pyrochlore Y2Ti2O7 in Fd-3m by DFT (LDA) -> lattice constant a 9.959 Å [observed: a = 10.09 Å (pyrochlore, X-ray diffraction)]